interstitial H in amorphous InGaZnO4 of low density (5.53 g/cm³), 168-atom sample no. 6
functional: HSE06 + transition-state theory with r2SCAN prefactors
remark: a learned potential made the glass; the activation energy is too high, to judge by measurements
log10 of the effective defect diffusivity in cm²/s at 100 °C, Fermi level at the conduction band minimum, including trapping at charge -1: -19.3
log10 of the effective defect diffusivity in cm²/s at 200 °C, Fermi level at the conduction band minimum, including trapping at charge -1: -15.9
log10 of the effective defect diffusivity in cm²/s at 300 °C, Fermi level at the conduction band minimum, including trapping at charge -1: -13.6
log10 of the effective defect diffusivity in cm²/s at 400 °C, Fermi level at the conduction band minimum, including trapping at charge -1: -12.0

interstitial H in amorphous Sn-Zn oxide (Sn:Zn = 1:1), 155-atom sample no. 1
functional: DD-PBE0 + transition-state theory with r2SCAN prefactors
remark: a learned potential made the glass; the activation energy is too high, to judge by measurements on In-Ga-Zn oxides
log10 of the defect diffusivity in cm²/s, charge +1, 100 °C: -20.2
log10 of the defect diffusivity in cm²/s, charge +1, 200 °C: -16.2
log10 of the defect diffusivity in cm²/s, charge +1, 300 °C: -13.5
log10 of the defect diffusivity in cm²/s, charge +1, 400 °C: -11.6

interstitial H in amorphous In-Ga-Zn oxide (In:Ga:Zn = 1:1:2), 162-atom sample no. 1
functional: r2SCAN + transition-state theory
remark: a learned potential made the glass; the activation energy is too high, to judge by measurements
log10 of the defect diffusivity in cm²/s, charge +1, 100 °C: -16.9

H at an interstitial site in amorphous Ga-Zn oxide (Ga:Zn = 1:2 at. ratio), S3 (156-atom structural model)
functional: HSE06 (relaxed in HSE06) + transition-state theory with r2SCAN prefactors
remark: a learned potential made the glass; the activation energy is too high, to judge by measurements
log10 of the effective defect diffusivity in cm²/s at 100 °C, Fermi level at the conduction band minimum, including trapping at charge -1: -18.1